cubic Zr3InC4 (space group Pm-3m)
functional: linear response in r2SCAN
electron-phonon coupling λ: 0.26